Simulation summary

* a-InGaZnO$_4$ (cooling rate 3 K/ps), Zn atom (bonded to 4 O at 1.98 to 2.00 Å), defect-free, melt-quenched sample 7: LAK on r²SCAN geometries (remark: such values missed their lab check; a learned potential made the glass) ⁶⁷Zn quadrupolar coupling constant C_Q -13.7 MHz